At the HSE level, a regular Si-O bond near the interface of SiO2 on Si(001) (0.7 Å into the amorphous SiO2 from interface 1, total charge 0, reaction: among the atoms of Si-O + H2O, a step that breaks O-H and forms Si-O and O-H) (remark: one path at one site in one model; the reactants have a lower arrangement; not checked against measurements) shows a reaction energy of 0.73 eV.
At the HSE level, near-interfacial V_O in an amorphous HfO2/InGaZn4O7 bilayer, both layers amorphous (6.6 Å into the amorphous InGaZn4O7 from interface 2, total charge +1, reaction: H in the O vacancy → the vacancy + H on a nearby anion) (remark: one path at one site in one model; an end point may not be fully relaxed; the path dips below its start; the products have a lower arrangement; not checked against measurements) shows a reaction energy of 0.22 eV.